First-principles data

Within harmonic transition-state theory on rev-vdW-DF2, the reaction AlHCl* → AlCl* + H* on Mo(110) (remark: this method missed its lab check on barriers) is found to have a log10(k<sub>f</sub>/s⁻¹) at 200 °C of 11.6, a log10(k<sub>f</sub>/s⁻¹) at 300 °C of 11.9, a log10(k<sub>f</sub>/s⁻¹) at 400 °C of 12.1 and a common logarithm of the rate constant of the back reaction in s⁻¹ per site, at 300 °C and unit coverages of 10.4.
Within harmonic transition-state theory on RPBE//rev-vdW-DF2, PF* dissociation to F* and P* on the Co/Si-terminated CoSi(100) surface is found to have a log10(k<sub>f</sub>/s⁻¹) at 200 °C of 9.3, a log10(k<sub>f</sub>/s⁻¹) at 300 °C of 9.9, a log10(k<sub>f</sub>/s⁻¹) at 400 °C of 10.3 and a common logarithm of the rate constant of the back reaction in s⁻¹ per site, at 300 °C and unit coverages of 1.4.
the reaction Ru(cymene)(chd)* → Ru(cyclo[C(C(CH3)2)CHCHC(CH3)CHCH])(chd)* + H* on Ru(0001) precovered with 0.6 cymene per nm² (1.59 nm² cell, chd: 1,3-cyclohexadiene, cymene: p-cymene) was studied in harmonic transition-state theory on r2SCAN+rVV10//rev-vdW-DF2 (remark: the same calculation in rev-vdW-DF2 missed its lab check on clean surfaces' barriers; may be too fast, as any rise to the separated fragments isn't counted), where its log10(k<sub>f</sub>/s⁻¹) at 200 °C equals 11.3, its log10(k<sub>f</sub>/s⁻¹) at 300 °C equals 11.6 and its log10(k<sub>f</sub>/s⁻¹) at 400 °C equals 11.9.
the reaction IrCp(CO)2* + H* → Ir(CO)2* + CpH* on Ir(111) was studied in harmonic transition-state theory on rev-vdW-DF2 (remark: this method missed its lab check on barriers; the saddle is only one stage's, and another may be higher; a lower path, on which other bonds change too, may exist; DFT didn't follow the whole path), where its log₁₀(k<sub>1</sub>/s⁻¹), forward step, per site with θ = 1 for each adsorbed reactant, T = 200 °C equals 1.0, its log₁₀(k<sub>1</sub>/s⁻¹), forward step, per site with θ = 1 for each adsorbed reactant, T = 300 °C equals 3.2, its log₁₀(k<sub>1</sub>/s⁻¹), forward step, per site with θ = 1 for each adsorbed reactant, T = 400 °C equals 4.8 and its common logarithm of the rate constant of the back reaction in s⁻¹ per site, at 300 °C and unit coverages equals 5.0.
Within harmonic transition-state theory on optB88-vdW//rev-vdW-DF2, the reaction H2O* + O* → 2 OH* on Si-terminated C49-TiSi2(021) (axes a < c < b) (remark: the same calculation in rev-vdW-DF2 missed its lab check on barriers) is found to have a log₁₀(k<sub>1</sub>/s⁻¹), forward step, per site with θ = 1 for each adsorbed reactant, T = 200 °C of 11.9, a log₁₀(k<sub>1</sub>/s⁻¹), forward step, per site with θ = 1 for each adsorbed reactant, T = 300 °C of 11.8, a log₁₀(k<sub>1</sub>/s⁻¹), forward step, per site with θ = 1 for each adsorbed reactant, T = 400 °C of 11.8 and a common logarithm of the rate constant of the back reaction in s⁻¹ per site, at 300 °C and unit coverages of 5.0.
the reaction Al(CH3)2Br* → Al(CH3)Br* + CH3* on Al-terminated γ-TiAl(110) was studied in harmonic transition-state theory on r2SCAN+rVV10//rev-vdW-DF2 (remark: the same calculation in rev-vdW-DF2 missed its lab check on barriers; the saddle has no imaginary mode on a rigid slab; the slab's lower magnetic state isn't used), where its log10(k<sub>f</sub>/s⁻¹) at 200 °C equals 12.3, its log10(k<sub>f</sub>/s⁻¹) at 300 °C equals 12.3, its log10(k<sub>f</sub>/s⁻¹) at 400 °C equals 12.3, its common logarithm of the rate constant of the back reaction in s⁻¹ per site, at 300 °C and unit coverages equals 11.7 and its log10 of the probability of reaction per surface impingement from the gas at 300 °C equals 0.0.
Within harmonic transition-state theory on optB88-vdW//rev-vdW-DF2, the reaction cyclo[C(CH3)(O)CHCHCHCH]* → (MeCp)* + O* on Rh(211) (remark: the same calculation in rev-vdW-DF2 missed its lab check on barriers) is found to have a log10(k<sub>f</sub>/s⁻¹) at 200 °C of 8.8, a log10(k<sub>f</sub>/s⁻¹) at 300 °C of 9.6, a log10(k<sub>f</sub>/s⁻¹) at 400 °C of 10.1 and a common logarithm of the rate constant of the back reaction in s⁻¹ per site, at 300 °C and unit coverages of 0.2.
Within harmonic transition-state theory on r2SCAN+rVV10//rev-vdW-DF2, the reaction Mo((CH3)3CN)2(CH3NCH2)(N(CH3)2)* → Mo((CH3)3CN)2(N(CH3)2)* + CH3NCH2* on Si-terminated Mo3Si(110) (remark: the same calculation in rev-vdW-DF2 missed its lab check on barriers; the barrier may be too low, as DFT didn't follow the whole path) is found to have a log10(k<sub>f</sub>/s⁻¹) at 200 °C of 9.2, a log10(k<sub>f</sub>/s⁻¹) at 300 °C of 9.9, a log10(k<sub>f</sub>/s⁻¹) at 400 °C of 10.4 and a common logarithm of the rate constant of the back reaction in s⁻¹ per site, at 300 °C and unit coverages of 2.0.